Simulation summary

crystal  system  theory  remark  result
fluorinated (111)-oriented bixbyite Y2O3 surface with 3.1 μ-F per nm²  F atom (in C5HF6O2; bonded to C, and to Y of the surface) of reacted hexafluoroacetylacetone (enol) (split into C5HF6O2 (on Y) and H (on O)), coverage 0.52 × 10¹⁴ cm⁻²  r2SCAN+rVV10  other products may be lower  F–C bond length 1.38 Å; bond length between adsorbate F and surface Y 2.61 Å; vertical position with respect to the top non-H surface atom prior to adsorption 1.1 Å
pristine C54 TiSi2(001)  F atom (in CF; bonded to C) of reacted CF2 (split into CF (on Si and Ti) and F (on Ti)), coverage 0.64 × 10¹⁴ cm⁻²  r2SCAN+rVV10  the thin slab distorts; the surface is metastable, as it has a lower form; other products may be lower  F–C bond length 1.40 Å; vertical position with respect to the top non-H surface atom prior to adsorption 2.3 Å
bare W(110) surface  F atom (bonded to C; one of 3 alike) of intact adsorbed hexafluorobutadiene, coverage 0.88 × 10¹⁴ cm⁻²  r2SCAN+rVV10  at best metastable, as a reacted form is lower  F–C bond length 1.35 Å; vertical position with respect to the top non-H surface atom prior to adsorption 3.2 Å